DFT results

DFT (r2SCAN) predicts that V_Cu (q = 0) in tetragonal Cd2 Cu1 In1 S4 (space group I-42m) has a net magnetic moment of the vacancy supercell relative to the pristine supercell of 0.00 μB.
DFT (r2SCAN) gives the hexagonal ordered Ge0.5Si0.5Te (0001) surface (space group P6_3mc) an E_surf of 0.04 J/m².
r2SCAN+rVV10 predicts that trigonal Ag2 Ca1 Te2 (space group P-3m1) has a density ρ of 6.26 g/cm³, a formation energy ΔE_cp relative to the most competing phases of 23 meV/atom and a cohesive energy E_c of 3.49 eV/atom.
r2SCAN+rVV10 predicts that tetragonal Al3 Cs1 Cu1 Si1 (space group P4/nmm) has a net magnetic moment μ of 0.00 μB per atom.